Q: What does HSEsol give for an In atom occupying a Mo lattice site (next to 1 S, 2 Se and 3 Te) in Mo3S2SeTe3 (Cm, No. 8) (sublattice concentration 1/15)?
A: The net spin magnetic moment per cell is 3 μB and the maximum local spin moment is 0.457 μB.

Q: What does OFR2 give for an Au atom occupying a Mg lattice site in magnesium selenate (Pnma, No. 62) (sublattice concentration 1/8)?
A: The net spin magnetic moment per cell is 1 μB and the maximum local spin moment is 0.532 μB.

Task: estimate the HSE06 result for a Cl atom occupying a Se lattice site (next to 3 Cd and 1 Zn) in ZnCd2SeTe2 (P3m1, No. 156) (sublattice concentration 1/6) (remark: doubtful: a missing or small moment may come from starting with too little spin, or none).
Answer: net spin magnetic moment per cell 0.000 μB and maximum local spin moment 0.000 μB

Q: What does r²SCAN+rVV10 give for a neutral O self-interstitial in FeScBa2O6 (Fm-3m, No. 225) (calculated in a cell of 40 atoms) (remark: not the ground state)?
A: The net spin magnetic moment per cell is 12 μB and the maximum local spin moment is 2.408 μB.

Task: estimate the r2SCAN result for a neutral vacancy on the Ac sublattice in a sheet of PtAcI (calculated in a cell of 24 atoms) (remark: doubtful).
Answer: net spin magnetic moment per cell 0.333 μB and maximum local spin moment 0.034 μB

Q: What does AM05 give for the neutral Cu interstitial in Mo2FeCsO8 (P-3, No. 147) (calculated in a cell of 36 atoms) (remark: not the ground state)?
A: The net spin magnetic moment per cell is 14 μB and the maximum local spin moment is 3.861 μB.

Task: estimate the LDA result for a Pt atom occupying a Rh lattice site in RhK2Rb2O4 (C2/m, No. 12) (sublattice concentration 1/4).
Answer: net spin magnetic moment per cell 8.967 μB and maximum local spin moment 1.493 μB

Q: What does r²SCAN+D4 give for an Ag atom occupying a Zn lattice site (site 3 of 4) in Zn4BeS3Te2 (R3m, No. 160) (with 25% silver) (remark: doubtful)?
A: The net spin magnetic moment per cell is 0.347 μB and the maximum local spin moment is 0.179 μB.